Computed values

r2SCAN+rVV10 predicts that orthorhombic La3PSe2 (Immm, no. 71) has a mean Bader basin volume (La) of 23.1 Å³, a mean Bader basin volume (P) of 32.6 Å³ and a mean Bader basin volume (Se) of 33.0 Å³.

r2SCAN gives rhombohedral I6NbO18Rb2 (R-3, no. 148) a mean Bader basin volume (Rb) of 25.5 Å³, a mean Bader basin volume (Nb) of 10.2 Å³, a mean Bader basin volume (I) of 17.0 Å³ and a mean Bader basin volume (O) of 15.7 Å³.

r2SCAN+rVV10 predicts that triclinic C12H16Cl2CuN4O2 (P-1, no. 2) has a mean Bader basin volume (N) of 13.7 Å³, a mean Bader basin volume (H) of 5.9 Å³, a mean Bader basin volume (Cu) of 10.8 Å³, a mean Bader basin volume (C) of 8.9 Å³, a mean Bader basin volume (O) of 13.6 Å³ and a mean Bader basin volume (Cl) of 30.2 Å³.

r2SCAN+rVV10 gives orthorhombic BrCl2CsLi2 (Cmcm, no. 63) a mean Bader basin volume (Cs) of 39.4 Å³, a mean Bader basin volume (Li) of 3.5 Å³, a mean Bader basin volume (Br) of 41.6 Å³ and a mean Bader basin volume (Cl) of 37.3 Å³.